Simulation summary

crystal	case	theory	remark	largest pinhole diameter after desorption of the least strongly bound molecule [angstrom]	van der Waals footprint of the molecules as a fraction of the surface area	maximum gap diameter, d_max [angstrom]	mean z_top of the molecules above the surface [angstrom]
amorphous SiO2 with a methylated surface, used as a model of SiOCH, having 2.8 Si-CH3 and 1.4 OH per square nanometer	full inhibitor layer of ethanol (bound by EtOH → C2H5O* + H*, opening a bond of the surface), A = 1.45 nm², θ = 3.4 molecules nm⁻²	r2SCAN+rVV10	one patch of a glass that a learned potential made; sensitive to the site; the slab may have a lower form; this layer may not form	4.1	0.60	4.0	2.4
a-Si3N4 with an areal density of 4.3 per nm² for NH2 and 4.3 per nm² for NH	full inhibitor layer of 1,2-ethanedithiol (bound by ethanedithiol + NH2* → C2H5S2* + NH3), A = 1.16 nm², θ = 3.4 molecules nm⁻²	r2SCAN+rVV10	one patch of a glass that a learned potential made; the slab has a lower form; this layer may not form	3.9	0.87	2.4	3.2
clean (100)-oriented TiN surface	full inhibitor layer of butylamine (bound by BuNH2 → C4H10N* + ½ H2), A = 1.78 nm², θ = 5.6 molecules nm⁻²	r2SCAN+rVV10	-	2.0	1	0.0	7.4
non-crystalline HfO2 with 6.7 surface OH groups per square nanometer	full inhibitor layer of butyl(dimethylamino)dimethylsilane (bound by SiMe2(nBu)(NMe2) + H* → SiC6H15* + C2H7N), A = 1.19 nm², θ = 2.5 molecules nm⁻²	r2SCAN+rVV10	one patch of a glass that a learned potential made	4.2	0.96	1.1	4.6
amorphous WO3 with 4.1 OH per nm² (a model of tungsten's native oxide)	full inhibitor layer of acetic acid (bound by AcOH + OH* → C2H3O2* + H2O), 1.46 nm² cell, 3.4 molecules per nm²	r2SCAN+rVV10	another form might fill its gaps; one patch of a glass that a learned potential made	6.0	0.59	6.4	2.2
wurtzite CoO(0001) with 5.7 bridging OH per nm² (a model of cobalt's native oxide)	full inhibitor layer of butanethiol (bound by BuSH + OH* → C4H9S* + H2O), 1.40 nm² cell, 5.7 molecules per nm²	r2SCAN+rVV10	-	1.8	0.99	0.4	6.3
hydroxylated monoclinic ZrO2(-111), with 4.5 bridging OH per nm²	full inhibitor layer of butanethiol (bound by BuSH + OH* → C4H9S* + H2O), 1.33 nm² cell, 3.0 molecules per nm²	r2SCAN+rVV10	-	3.6	0.85	2.2	4.5
clean ruthenium (0001) surface	full inhibitor layer of aniline (bound by aniline → C6H6N* + ½ H2), A = 1.57 nm², θ = 1.9 molecules nm⁻²	r2SCAN+rVV10	-	6.8	0.74	3.6	2.6